- NiSi (nickel monosilicide) (Pnma, No. 62), Nb randomly substituted for Ni, concentration 6% on the nickel sublattice, 3.1 per 100 sites overall: DFT-PBEsol typical Nb–Nb NN distance 4.21 Å, typical interatomic distance from niobium to the closest nickel atom 2.68 Å, typical interatomic distance from niobium to the closest silicon atom 2.45 Å, typical Ni–Ni NN distance 2.63 Å, typical interatomic distance from nickel to the closest silicon atom 2.27 Å, typical Si–Si NN distance 2.63 Å